First-principles data

[PET-OMAD-S+D3(BJ) (machine-learned potential)] SnBrI3 in #4, pressure: 2 GPa: min. optical phonon freq. at Γ (imag. as negative) = 15.52 1/cm
[DFT-PBEsol] Ga5AlPAs5 in #156: formation energy per atom = -0.34 eV per atom
[PET-OMAD-S (machine-learned potential)] Y2S2Se in #71: min. optical phonon freq. at Γ (imag. as negative) = 55.72 1/cm
[DFT-HSE06] Mg5ZnO6 in #164, pressure: 5 GPa: calculated direct gap Eg,dir = 5.594 eV